Calculated properties

According to DFT (PBEsol), hexagonal Mg$_4$IrPtIn$_2$ (#187) has a near-Fermi-level density of states (DOS, window half-width ≈ 0.2 eV) of 0.509 states/eV per atom, a modulus of rigidity (Hill average) of 31.54 GPa, a Young's modulus (Voigt–Reuss–Hill average) of 84.89 GPa, a C$_{11}$ of 161.8 GPa, a C$_{12}$ of 107.5 GPa and a C$_{13}$ of 39.58 GPa.

At the r2SCAN meta-GGA level, rhombohedral In$_3$Ga$_2$N$_4$As (#160) shows a near-Fermi-level density of states (DOS, window half-width ≈ 0.2 eV) of 0.055 states/eV per atom.

According to TM, Cu3Au-type TaIr$_3$ has a near-Fermi-level density of states (DOS, window half-width ≈ 0.2 eV) of 0.339 states/eV per atom and a mean Fermi speed of 6.227 10⁵ m/s.

According to r2SCAN meta-GGA, trigonal Hf$_2$Ti$_2$O (#164) has a near-Fermi-level density of states (DOS, window half-width ≈ 0.2 eV) of 0.757 states/eV per atom.

According to OFR2, NbTe (P-6m2) has a near-Fermi-level density of states (DOS, window half-width ≈ 0.2 eV) of 0.689 states/eV per atom and a mean Fermi speed of 4.359 10⁵ m/s.

At the HSEsol level, rhombohedral Ge$_2$Sn$_7$C (#160) shows a near-Fermi-level density of states (DOS, window half-width ≈ 0.2 eV) of 0.109 states/eV per atom.

At the BEEF-vdW level, RhPdZnAl (P4mm) (on the lattice of RhPdZnGa) shows a near-Fermi-level density of states (DOS, window half-width ≈ 0.2 eV) of 0.345 states/eV per atom, a mean Fermi speed of 5.558 10⁵ m/s, a direction-averaged ω$_p$ of 5.158 eV, a bare in-plane plasma frequency ω$_p$,ab of 5.482 eV, a c-axis Drude plasma frequency of 4.439 eV and an orientation-averaged ρλ product of 14.07 10⁻¹⁶ Ω m².

According to HISS, B11 TiAg (#129) (uniaxial strain ∥ [110]: +0.8%) has a near-Fermi-level density of states (DOS, window half-width ≈ 0.2 eV) of 0.291 states/eV per atom, a mean Fermi speed of 4.491 10⁵ m/s, a total energy per atom referenced to zero strain of 0.197 meV/atom and a uniaxial tensile stress (negative in compression) of 0.464 GPa.

At the r2SCAN+rVV10 level, orthorhombic CrIrTe (#63) (strained +3.6% in shear between [010] and [001]) shows a near-Fermi-level density of states (DOS, window half-width ≈ 0.2 eV) of 0.358 states/eV per atom.

According to HSE06 hybrid DFT, orthorhombic Ta$_2$NbC$_3$ (#71) has a near-Fermi-level density of states (DOS, window half-width ≈ 0.2 eV) of 0.261 states/eV per atom.

According to DFT-LDA, hexagonal RbBC (#194) has a near-Fermi-level density of states (DOS, window half-width ≈ 0.2 eV) of 0.107 states/eV per atom.

At the AM05 level, hexagonal Cu$_3$Sn (#194) (remark: doubtful) shows a near-Fermi-level density of states (DOS, window half-width ≈ 0.2 eV) of 0.288 states/eV per atom.

At the DFT (PBEsol) level, tetragonal LaRh$_2$Zn$_4$ (#139) shows a near-Fermi-level density of states (DOS, window half-width ≈ 0.2 eV) of 0.539 states/eV per atom, a modulus of rigidity (Hill average) of 43.29 GPa, a Young's modulus (Voigt–Reuss–Hill average) of 116.9 GPa, a C$_{11}$ of 192.2 GPa, a C$_{12}$ of 124.9 GPa and a C$_{13}$ of 72.76 GPa.

At the r2SCAN meta-GGA level, monoclinic MoTeS$_4$ (#10) (biaxial ε$_∥$ = +2%, (100) plane) shows a near-Fermi-level density of states (DOS, window half-width ≈ 0.2 eV) of 0.176 states/eV per atom, a near-E$_F$ spin polarization of 99.87 % and a maximum atom-resolved spin moment of 1.769 Bohr magnetons.

According to sX-LDA, tetragonal MgTa$_2$Zr (#99) has a near-Fermi-level density of states (DOS, window half-width ≈ 0.2 eV) of 0.847 states/eV per atom.

At the r2SCAN meta-GGA level, CaNi2Zn2 (I4/mmm) shows a near-Fermi-level density of states (DOS, window half-width ≈ 0.2 eV) of 0.449 states/eV per atom.